IrC (P6$_{3}$/mmc, #194) by rSCAN => V/N 10.2 Å3/atom
AlCu$_{2}$Ti (Fm$\bar{3}$m, #225), -1% biaxial strain in the (110) plane by HSE06 => calculated bandgap energy 0.00 eV
ordered Hf$_{2}$Te$_{0.5}$S$_{0.5}$ (Amm2, #38) by SG4 => V/N 20.6 Å3/atom
kesterite SnZnAgCuS$_{4}$ by LDA => V/N 20.2 Å3/atom